HSE06-D3(BJ)//r2SCAN+rVV10 gives the etch step (*N)SiF3 + H(g) → *N• + SiHF3(g) (H• breaking the last Si-N back bond, from the Si side; once the site has reacted with 2 HF) on (0001) face of beta-Si3N4 bearing 6.0 fluorine atoms and 6.0 NH groups per square nanometer (1.50 nm² supercell) (remark: not checked against measurements) an energy of adsorption before reaction (negative = favourable) of -0.03 eV, an energy of the separated products relative to the separated reactants of 0.92 eV, an adsorbed product complex energy with respect to the isolated reactants of 0.51 eV and a desorption energy E_des of the volatile product of 0.41 eV.
r2SCAN+rVV10//rev-vdW-DF2 predicts that SiH3OC(CH3)(CHC(CH3)(O)) adsorbed on Ni/Si-terminated NiSi(010) (axes b < a < c) (remark: the same calculation in rev-vdW-DF2 missed its lab check; a lower, chelated state may have been missed) has a surface binding energy of the adsorbate, E_b (negative if bound) of -3.73 eV and a reaction energy of formation from gaseous CH4, H2O, SiH4 and H2 of 2.11 eV.
RPBE ΔSCF on r2SCAN+rVV10 geometries predicts that a Pt atom (bonded to 4 C, and to 4 W of the surface) of intact adsorbed Pt(MeCp)Me3 on bare W(110) (coverage 0.88 per nm²) (remark: not checked against measurements; partly dissociated, with a bond stretched by over 18%; at best metastable, as a reacted form is lower; less sure for a transition metal in a compound) has a core-level Pt 4f7/2 binding-energy shift (relative to Pt bonded to 8 C in gaseous Pt(MeCp)Me3, after adding the adsorbate-free surface's work function) of -1.14 eV.
HSE06 ΔSCF on r2SCAN+rVV10 geometries predicts that a C atom (in C2H6N; bonded to 3 H and N; one of 2 alike) of reacted SiH(NMe2)3 (split into C4H13N2Si (on Hf and O) and C2H6N (on Hf)) on bare, unpassivated (001) surface of the monoclinic polymorph of HfO2 (surface concentration Γ = 0.95 nm⁻²) (remark: not checked against measurements; the surface is metastable, as it has a lower form; other products may be lower) has a C 1s core-level shift relative to C bonded to 3 H and N in gas-phase SiH(NMe2)3 of -0.50 eV.
LDA on r2SCAN+rVV10 geometries gives a free-standing (111) film of 6 cation layers cut from monoclinic (P21/c) ZrO2 (bare, doped with 2 N for O and 1 O vacancy per 49 Å² cell, dopants in the outermost cation layer) (remark: not checked against measurements) a nitrogen doping energy ΔE for film + NH3 → doped film + H2O of 2.591 eV per N and a ΔE_vac(doped) − ΔE_vac(undoped) with ΔE_vac taken as dopant-side face minus far face of -0.63 eV.
B3LYP-D4/C-PCM gives the second transition structure along the aqueous reaction pathway for F⁻-mediated Ga–O scission in Ga2O3 modeled as a GaCl2(H2O)-OGa(OH)2(H2O) cluster (3 further explicit waters, etchant at 1 mol/L, a path on which the metal first binds the new group; at this point: Ga-O breaks) a Ga–O distance to the leaving group of 2.652 Å and a magnitude of the imaginary frequency ν‡ of 67 cm^-1.
DFT-PBEsol predicts that (Na, Nb) co-substituted perovskite BaTiO3 (4 Na on Ba sites and 4 Nb on Ti sites per 8 formula units) (SQS (one configuration), zero-stress relaxation, space group Cc) (remark: not checked against measurements) has an ω_min of the optical phonons at Γ (40-atom cell, nonanalytic term excluded) of 69 cm^-1 and a maximum zone-center optical frequency ω_max for the 40-atom cell excluding LO-TO splitting of 871 cm^-1.
ωB97M-V/SMD//B3LYP-D4 predicts that the fourth intermediate in the aqueous cleavage of the Si-N bond of Si(NH2)2(OH)-NH2 (a cluster model of silicon nitride) by HF with HCl (3 further explicit waters, etchant at 1 mol/L, its parts already together, associative path; at this point: adduct) has a Wiberg bond order between the central Si and the leaving N of 0.47, an intrinsic atomic orbital (IAO) charge on the Si center of 1.82 e, an intrinsic atomic orbital (IAO) charge of the departing nitrogen of -0.76 e and a Si–F Wiberg index for the newly created bond of 0.48.
hybrid DFT (HSE06) gives a silicon vacancy close to the Si(001)/Si4O5N2 interface (7.7 Å on the Si side of interface 1, site bonded to 4 Si atoms) (remark: one site in one model; one charge is only metastable; a nearby site is lower; a lower state of another sort isn't counted; this method missed its lab check) an ε(+2/+1) − E_VBM, Si of -0.18 eV, a trap level depth E_c − E_t for the +2/+1 transition, relative to E_c of silicon of 1.30 eV, a +2/+1 CTL referenced to the VBM of amorphous Si4O5N2 of 2.34 eV and a depth of the (+2/+1) defect level below the conduction band edge of amorphous Si4O5N2 of 3.66 eV.
rev-vdW-DF2//r2SCAN+rVV10 predicts that the removal of one surface atom as SiF2(g) on Si(111), with one OH on each top Si atom, after replacing 2.6 OH per nm² by F (1.15 nm² cell) (remark: not checked against measurements; an upper bound) has a ΔE_rem (minimum over sites found, any ligands supplied by the surface) of 4.12 eV.
HSE06+D3(BJ) gives a regular Al-O bond near the interface of amorphous Al2O3 on monolayer WSe2 (1.8 Å into the amorphous Al2O3 from interface 1, total charge 0, reaction: among the atoms of Al-O + H2, a step that breaks Al-O and H-H and forms Al-H, Al-O and O-H) (remark: one path at one site in one model; a more direct path may be much lower; an end point may not be fully relaxed; the path dips below its end; not checked against measurements) an E_a,rev of 0.88 eV.
RPBE//rev-vdW-DF2 gives AlCl3 adsorbed on Al-terminated RuAl(100) precovered with 1.9 tmm per nm² (1.07 nm² cell, tmm: trimethylenemethane) (remark: the same calculation in rev-vdW-DF2 missed its lab check on clean surfaces) a surface binding energy of the adsorbate, E_b (negative if bound) of -1.31 eV and a ΔΔE_ads vs. clean surface (positive = weaker binding) of 0.37 eV.
LC-ωPBE-D3(BJ)/SMD//B3LYP-D4 gives the aqueous cleavage of the Si-O bond of SiF-O at a corner of the prism Si6O9, on the edge between its two triangles, whose other corners bear H (a cluster model of SiO2) by HF2⁻ (explicit solvation by 3 further H2O, 1 mol dm⁻³ etchant, by an associative mechanism) (remark: this method missed its lab check) a Gibbs free energy of association of the separated reactants into the reactant complex at 25 °C of 33.8 kJ mol⁻¹, a ΔG‡(TS1) vs. separated reactants (Si–F formation, 25 °C) of 44.1 kJ mol⁻¹, a Gibbs free energy at 25 °C of adduct intermediate Int1 referenced to the infinitely separated reactants of 15.1 kJ mol⁻¹, a ΔG_TS2 (Si-F bond forming + H transfer, T = 25 °C, relative to the free reactants) of 28.1 kJ mol⁻¹, a Gibbs free energy of the second intermediate (adduct) relative to the separated reactants at 25 °C of 21.5 kJ mol⁻¹ and a Gibbs free energy of the third intermediate (adduct) relative to the separated reactants at 25 °C of 8.3 kJ mol⁻¹.
PBEsol on r2SCAN geometries gives Mg migration by the vacancy mechanism in Ta2N (space group P-31m) (on Ta's site, paired with a vacancy of Ta) (remark: the same calculation in r2SCAN missed its lab check) a diffusion activation energy at constant vacancy concentration of 3.81 eV.
PBE0-D3(BJ)//ωB97X-D3(BJ) gives the gas-phase ligand exchange Co(CH2CHCH2)(CO)3 + AlI3 → CoI(CO)3 + Al(CH2CHCH2)I2 (remark: not checked against measurements) an enthalpy of the singlet transition state for step 1 of 2 relative to the separated reactants at 298 K of 8.4 kJ mol⁻¹.
DFT (r2SCAN) gives Re substituting for Y (ReY) in rhombohedral YOF (space group R-3m, rhombohedral) a d_NN(Re–O) at q = -4 of 2.13 Å and a displacement of Re from the lattice site in charge state -4 of 1.28 Å.